DFT results

r2SCAN predicts that vacancy-trapped fluorine in ruthenium (Ru) in P6$_3$/mmc (remark: not checked against measurements) has a log10 of the vacancies per host atom needed to trap half of the F (100 °C) of -58.4, a log10 of the vacancies per host atom needed to trap half of the F (400 °C) of -32.8 and a log10 of the vacancies per host atom needed to trap half of the F (800 °C) of -20.9. DD-PBE0 on HSE06 geometries gives gallium-site cobalt in IGZO (InGaZnO$_4$) in P2/m (Ga and Zn ordered in rows, charge 0, spin 2, about Cs symmetry, nucleus: In with 6 O at 2.16 to 2.24 Å, 3.66 Å from the atom with the most spin) (remark: the isotropic part lacks core polarization) an isotropic ¹¹⁵In hyperfine coupling a of -3.50 MHz and an axial ¹¹⁵In hyperfine coupling b (A∥ = a + 2b) of 0.39 MHz. HSE06 on r2SCAN geometries gives 4H-SiC (P63mc) with N on 1.56% of the C sites (7.6×10²⁰ cm⁻³) (periodic array of neutral dopants, site beside 4 Si (quasi-cubic), at the undoped r2SCAN lattice, site symmetry 3m, no spin-orbit coupling) (remark: not checked against measurements; another form is close in energy, and other methods may prefer it) a Fermi level above the conduction band edge (undoped host with as many electrons in jellium) of 0.291 eV. r2SCAN predicts that ε1-Cu3Ge in Pmmn (with the a axis shorter than b) (remark: not checked against measurements) has a share of the Fermi surface area (open sheets) of 82 % and a share of the Fermi surface area (closed hole pockets) of 18 %. transition-state theory on ωB97M-V//r2SCAN+rVV10 gives the reaction N-H* + Ru(tmm)(CO)3 → N-Ru(CO)3(tmm·H)* (Ru(tmm)(CO)3 = tricarbonyl(trimethylenemethane)ruthenium) at a full inhibitor layer of 2,2,6,6-tetramethyl-3,5-heptanedione (enol) (bound by Hthd + NH2* → C11H19O2* + NH3; 1.7 per nm²) on a-Si$_3$N$_4$ with an areal density of 4.3 per nm² for NH$_2$ and 4.3 per nm² for NH (1.16 nm² slab cell, gas phase at 10 Pa) (remark: not checked against measurements; from a constrained structure, not a true saddle; its edge-sharing tetrahedra may be unusually reactive; one patch of a glass that a learned potential made; the slab has a lower form; with estimated vibrations) a log10 of the rate constant of the reaction from the adsorbed state in s⁻¹ (250 °C) of -28.1. HSE06 predicts that the nitrogen–fluorine complex (N$_{\mathrm{O}}$–F$_{\mathrm{i}}$) in α-quartz silica in P3$_2$21 (charge -1, spin 1/2, about C1 symmetry, nucleus: N with 2 Si at 1.69 to 1.73 Å, part of the defect and with the most spin) has an isotropic ¹⁴N hyperfine coupling a of 27.9 MHz, an axial ¹⁴N hyperfine coupling b (A∥ = a + 2b) of 40.2 MHz, a quadrupole coupling eQVzz/h of ¹⁴N of 5.11 MHz, a field-gradient asymmetry η of 0.53, a net spin on the atom (in its Voronoi cell) of 0.848 electrons and a net s spin on the atom (in its PAW sphere) of 0.021 electrons. r2SCAN-D4//ωB97X-D3(BJ) predicts that the gas-phase ion-pair formation e⁻ + HfF(NMe2)3 → Hf(NMe2)3⁺ + F⁻ + e⁻ (remark: not checked against measurements) has a thermochemical threshold energy at 0 K of 9.00 eV. PBEsol gives an H atom in an interstitial site at the Σ9 (221) symmetric tilt grain boundary with tilt axis [1$\bar{1}$0] in CsCl-type RuAl (one solute per 0.80 nm² of boundary area) (remark: not checked against measurements) a Rice-Wang change in the work of separation per solute atom (negative if embrittling) (solute left where the cleavage finds it) of -0.53 eV. ωB97X-D3(BJ) predicts that gaseous GeCl3(NC4H8)⁻ (doublet, anion of: trichloro(pyrrolidino)germane) has a highest Hirshfeld spin population on one Cl atom of 0.21 and a Hirshfeld spin population on the pyrrolidino ligand of 0.05. PBE0-D3(BJ)//ωB97X-D3(BJ) predicts that the gas-phase ion-pair formation e⁻ + Si(OH)3(OMe) → Si(OH)2(OMe)⁺ + OH⁻ + e⁻ (remark: not checked against measurements) has a thermochemical threshold energy at 0 K of 10.62 eV. ωB97M-V//ωB97X-D3(BJ) predicts that gaseous Ta(SH)4 (name: tetrakis(sulfanyl)tantalum) (remark: a ground state's spin is unsure; spin-contaminated) has a Ta 5d share of the extra electron's orbital in the relaxed anion of 74 %, a H 1s share of the extra electron's orbital in the relaxed anion of 9 %, a S 3p share of the extra electron's orbital in the relaxed anion of 6 %, a Ta 6s share of the extra electron's orbital in the relaxed anion of 5 %, a share of the extra electron's orbital in the relaxed anion that lies outside the free atoms' occupied shells of 5 % and a root-mean-square radius of the extra electron's orbital in the relaxed anion of 1.8 Å. HSE06 predicts that polar orthorhombic HfO$_2$ (space group 29) with cation-site Y at 6.25% and compensating O vacancies on 1.56% of the O sublattice (fully relaxed Hf$_{30}$Y$_2$O$_{63}$ supercell, one special quasi-random structure) (remark: not checked against measurements) has a Hill bulk modulus of 212 GPa and a Hill shear modulus of 108 GPa. HSE06 on r2SCAN geometries gives an O atom (neighbours Ga at 1.92 Å (which has 5 O), Zn at 2.01 Å (4 O), In at 2.15 Å (6 O); 2.89 Å from the defect) at an O vacancy (charge +1; the missing O was bonded to 1 In, 1 Ga and 1 Zn; nearest metals In at 1.5 Å, Zn at 2.1 Å, Zn at 2.8 Å, Ga at 3.2 Å and Ga at 3.4 Å) in In-Ga-Zn oxide (amorphous, 4:2:3 metal atomic ratio) (remark: a learned potential made the glass; this form is never the stable one in HSE06) a net s spin on the atom (in its PAW sphere) of 0.007 electrons and a net p spin on the atom (in its PAW sphere) of 0.050 electrons. r2SCAN-D4/SMD//B3LYP-D4 with no outer waters and a literature proton hydration energy predicts that the formation of the [Ni(SO$_4$)(OH)(H$_2$O)$_4$]⁻ anion by H⁺ release from aqueous [Ni(SO$_4$)(H$_2$O)$_5$] (ligand, in any protonation state: sulfate) (remark: the same calculation in ωB97M-V/SMD missed its lab check; the method's mean absolute error on like measurements is 4.0 log units) has a pKa at 25 °C of 13.3. scalar-relativistic r2SCAN predicts that the isolated neutral O–Mo diatomic system (unrestricted formalism, lowest electronic state obtained) has an expectation value of S² (1 Å apart) of 2.00, an expectation value of S² (1.1 Å apart) of 2.00, an expectation value of S² (1.2 Å apart) of 2.00, an expectation value of S² (1.3 Å apart) of 2.01, an expectation value of S² (1.4 Å apart) of 2.01 and an expectation value of S² (1.5 Å apart) of 6.02. ωB97M-V/C-PCM//B3LYP-D4 predicts that the reaction of the H$_2$F$_3$⁻ anion with Si(OSiH$_3$)F$_2$–OSiH$_3$ (model compound for SiO$_2$) that cleaves the Si–O linkage in water (3 additional explicit water molecules, 1 M etchant, associative mechanism) (remark: this method missed its lab check) has a Gibbs energy barrier at 25 °C (largest rise from the reactants or any minimum reached first) of 44.0 kJ/mol and a log10 of the Eyring rate per bond in s⁻¹ (25 °C, 1 mol/L of etchant) of 5.1. r2SCAN+rVV10 predicts that layer-ordered wurtzite AlN with Sc on 33.3% of cation sites, filling one basal plane after the next adjacent one (no external stress, supercell composition Al$_{32}$Sc$_{16}$N$_{48}$) (remark: this method missed its lab check) has an electromechanical coupling kt² of 9.0 %. rev-vdW-DF2 gives H/NiAl(110) adlayer system with atomic H on the mixed Al/Ni termination (A = 0.94 nm²) (remark: not checked against measurements) a mean formation energy per adsorbate (1.1 per nm², against H2(g)) of -0.31 eV, a mean formation energy per adsorbate (4.3 per nm², against H2(g)) of -0.31 eV, a mean formation energy per adsorbate (6.4 per nm², against H2(g)) of -0.26 eV, a mean formation energy per adsorbate (8.5 per nm², against H2(g)) of -0.24 eV, a mean formation energy per adsorbate (10.7 per nm², against H2(g)) of -0.20 eV and a mean formation energy per adsorbate (12.8 per nm², against H2(g)) of -0.17 eV. B2GP-PLYP-D3(BJ)//ωB97X-D3(BJ) gives the gas-phase dissociation AlH(OSiMe3) → Al(OSiMe3) + H (remark: not checked against measurements) a bond dissociation energy at 0 K of 1.41 eV. ωB97M-V/SMD//B3LYP-D4 predicts that the aqueous reaction H3PO4 + Sc(OH)2(OScF(OH)(H2O))(H2O) → ScF(OH)(OP(O)(OH)2)(H2O) + Sc(OH)3(H2O) (undissociated solutes at 1 mol L⁻¹ in pure water, no explicit solvent molecules) (remark: checked against only a few measurements) has a Gibbs energy of reaction at 25 °C of -14.3 kJ/mol and an electronic energy of reaction of -12.0 kJ/mol. r2SCAN gives cleavage on the (111) plane of TiN in Fm-3m (cut between atomic planes 1.22 Å apart, with N outermost on one side and Ti on the other) (remark: not checked against measurements; r2SCAN probably overstates the clean faces' magnetism) a relaxed work of separation (both faces together, in the 1×1 cell) of 7.08 J/m², a rigid work of separation (both faces together, unrelaxed) of 10.55 J/m², a peak traction (in rigid separation) of 67.7 GPa, an opening at the peak traction of 0.67 Å and a rigid work of separation per broken bond of 1.70 eV. r2SCAN on r2SCAN+rVV10 geometries predicts that a Si atom (in C6H15NSi; bonded to H and N, and to 3 Co of the surface) of reacted SiH3(NiPr2) (split into C6H15NSi (on Co) and 2 × H (on Co)) on clean Co(0001) (coverage = 1.19/nm2) (remark: other products may be lower) has a Bader charge of Si (ground state) of 1.59 e, a Bader charge of Si (with the core hole, counting its charge) of 0.77 e and an adsorbate's gain of Bader electrons with the core hole (which overstates the charge transfer) of 1.34. HSE06+rVV10 on r2SCAN+rVV10 geometries predicts that isolated rhodium atom on a free-standing hexagonal BN monolayer with a quadruple vacancy, formed by removing one N atom and the three atoms bonded to it (remark: the same calculation in r2SCAN+rVV10 missed its lab check) has a binding energy (at its deepest site, against the free atom, positive if bound) of 7.10 eV and an energy relative to an adatom on the pristine sheet (at its deepest site) of -6.15 eV. PBE0-D3(BJ)//ωB97X-D3(BJ) predicts that the gas-phase dissociation TaCl5(py) → TaCl4(py) + Cl (py: pyridine) (remark: not checked against measurements) has a bond dissociation energy at 0 K of 3.73 eV. HISS gives O vacancy with added N near the amorphous HfO$_2$/amorphous In$_2$O$_3$ interface (0.0 Å into the a-HfO$_2$ from interface 1) (remark: one site in one model; a metastable level in HSE06; includes a wider rearrangement of the stack; the same calculation in HSE06 missed its lab check) a transition level above valence band of amorphous In2O3 (+3/+2) of 2.29 eV and a transition level above valence band of amorphous In2O3 (+2/+1) of 2.37 eV. transition-state theory on r2SCAN+rVV10 gives the reaction MoO2Cl2 → MoO2Cl* + Cl* on clean Pt(111) (1.07 nm² slab cell, gas phase at 10 Pa) (remark: this method missed its lab check on sticking probabilities; a higher saddle may lie on the way; a lower path may exist; its electronic state is in doubt; the adsorbed molecule has a nearly broken bond; the product can fall back, so it assumes a further step that takes 1 s) a log10 of the net rate per site in s⁻¹, ignoring competing reactions (150 °C) of 2.8, a log10 of the net rate per site in s⁻¹, ignoring competing reactions (250 °C) of 2.3, a log10 of the net rate per site in s⁻¹, ignoring competing reactions (350 °C) of 1.5 and a log10 of the net rate per site in s⁻¹, ignoring competing reactions (450 °C) of -0.4. LC-ωPBE + transition-state theory with a kT/h prefactor gives a Si dangling orbital (•Si≡Ge2Si) in the near-interface region of HfO$_2$/SiO$_2$ on (001)-oriented Si$_{0.75}$Ge$_{0.25}$ strained to the Si lattice (0.6 Å into the Si0.75Ge0.25 from interface 4, the lower (001) face of Si0.75Ge0.25 against SiO2, total charge 0, reaction: Si• + NH3 → Si-NH2 + H) (remark: one path at one site in one model; the bonds that change differ from those named; the released atom ends up bonded, not free; not checked against measurements) a log10 of the zero-point-corrected forward rate per second (at 125 °C) of -2.7, a log10 of the zero-point-corrected forward rate per second (at 400 °C) of 3.9, a log10 of the zero-point-corrected reverse rate per second (at 125 °C) of 5.3 and a log10 of the zero-point-corrected reverse rate per second (at 400 °C) of 8.7. LAK + a wind-force scattering model gives the jump of one host Al atom into a neighboring Al vacancy in Pt2Al3 in P-3m1 (3.04 Å jump with fractional vector 0.33, 0.67, -0.35, from the 1a Al site to the 2d Al site) (remark: the same calculation in r2SCAN missed its lab check; its sign is often wrong in transition metals) an electron-wind coefficient K, the wind's effective charge times the resistivity (negative if pushed along the electron flow) (current along the jump) of -52 μΩ cm. HSE06 on r2SCAN+rVV10 geometries gives ZrO$_2$ (Pca2₁) doped with Ti at 6.25% of the cation sublattice (Zr$_{30}$Ti$_2$O$_{64}$ SQS (one configuration), (111) film strained biaxially by +1%, collective polarization reversal with role reversal of polar and spacer layers) a calculated band gap (at the transition state) of 4.9 eV. ωB97M-V//ωB97X-D3(BJ) predicts that the gas-phase dissociative ionization e⁻ + Ir(NO) → Ir⁺ + NO + 2 e⁻ (remark: not checked against measurements; unsure, as CCSD(T) disagrees; includes a large, rough spin-orbit shift; a ground state's spin is unsure) has a thermochemical threshold energy at 0 K of 11.05 eV. DD-PBE0 on HSE06 geometries gives titanium-site iron in anatase titanium dioxide in I4$_1$/amd (q = -2, S = 2, ~D$_{2d}$) a net spin on all the Fe atoms of 3.79 electrons, a net spin on all the O atoms of 0.36 electrons and a net spin on all the Ti atoms of -0.15 electrons. RPBE//r2SCAN+rVV10 predicts that the reaction La* + 3 F* + 2 SiI4(g) → La vacancy + LaFI2(g) + 2 SiFI3(g) at a top La atom (originally bonded to 9 F) on LaF$_3$(0001) slab (cell area 1.33 nm²) (remark: r2SCAN+rVV10 missed its lab check on which materials etch) has an overall reaction energy per atom removed of 2.31 eV.